DFT results

lanthanum yttrium oxide (LaYO3) [P3m1, #156] / PW91 / mean atomic volume 15.2 Å³/atom
bismuth cobaltite (BiCoO3) [R3c, #161] / MACE-MPA-0 (machine-learned potential) / mean atomic volume 12.6 Å³/atom